{"formula": "reaction Ru(Me-amd)(CO)* → Ru(CO)* + Me-amd* on Ru(0001)", "case": "Me-amd: N,N'-dimethylacetamidinate", "xc": "r2SCAN+rVV10//rev-vdW-DF2", "remark": "the same calculation in rev-vdW-DF2 missed its lab check", "reaction barrier measured from the adsorbed reactant [eV]": 0.50}
{"formula": "elementary step CH3CHCHCCH* + * → CH3CCHCCH* + H* on Mo(321)", "xc": "RPBE//rev-vdW-DF2", "reaction barrier measured from the adsorbed reactant [eV]": 0.51, "transition-state energy relative to the gas-phase reactant [eV]": -2.53}